Computed values

Within r2SCAN+rVV10, SrBiO2Cl (Cmmm, No. 65) is found to have a net moment of 0.00 μB/atom.
Within r2SCAN, Hf4B2O (R-3m, No. 166) is found to have a net moment of 0.00 μB/atom.
Within r2SCAN+rVV10, Rb4BiBr3 (I41/acd, No. 142) is found to have a net moment of 0.00 μB/atom.
Within PBE, K8Ni2Se2Cl7 (I4/mmm, No. 139) is found to have a net moment of 0.10 μB/atom.
Within r2SCAN, LaBeSi (I41md, No. 109) is found to have a net moment of 0.23 μB/atom.
LaRu2Zn3 (P6/mmm, No. 191) was studied in r2SCAN, where its net moment equals 0.00 μB/atom.
Within r2SCAN+U, MgMnAlO4 (Imma, No. 74) is found to have a net moment of 0.00 μB/atom.
monoclinic lithium manganese(III) oxide (C2/m, No. 12) was studied in r2SCAN+U+rVV10, where its net moment equals 0.00 μB/atom.